With GGA-PBEsol, we obtain for Ba2ZnBi2 (Ibam) (uniaxial strain ∥ [010]: +2.4%) (remark: doubtful: the gap is so narrow that the bands may be crossed or inverted) a theoretical bandgap energy of 0.13 eV.